First-principles data

formula	system	theory	remark	result
Sn in place of one Ru atom 2.3 Å below the stepped Ru(10-15) surface	-	RPBE on rescaled rev-vdW-DF2 geometries	the same calculation in rev-vdW-DF2 missed its lab check on pure metals	energy to substitute tin for ruthenium, with solid α-tin and solid ruthenium as reservoirs 0.63 eV; E_seg (vs. equivalent site 3.9 Å deep, negative when this site is preferred) -0.07 eV
SiH3-covered Si-terminated NiSi2(111)	supercell area of 1.15 nm²	optB88-vdW//rev-vdW-DF2	not checked against measurements	mean energy of formation per adsorbate from SiH4(g) and H2(g) at 0.9 per nm² -0.67 eV; mean energy of formation per adsorbate from SiH4(g) and H2(g) at 2.6 per nm² -0.62 eV; mean energy of formation per adsorbate from SiH4(g) and H2(g) at 4.3 per nm² -0.61 eV; mean energy of formation per adsorbate from SiH4(g) and H2(g) at 5.2 per nm² -0.55 eV; mean energy of formation per adsorbate from SiH4(g) and H2(g) at 6.1 per nm² -0.50 eV; mean energy of formation per adsorbate from SiH4(g) and H2(g) at 6.9 per nm² -0.39 eV
the reaction SiHCl3* → SiCl3* + H* on Si-terminated CoSi2(111)	-	RPBE//rev-vdW-DF2	-	transition-state energy referenced to the vapor-phase reactant 0.95 eV
SiCl4 on GaN(10-10) capped by one F per surface Ga and one H per surface N	undissociated, 1.01 molecules/nm²	RPBE-D3//r2SCAN+rVV10	not checked against measurements; at best metastable, as a reacted form is lower in r2SCAN+rVV10	E_slab+ads − E_slab − E_ads,free -0.44 eV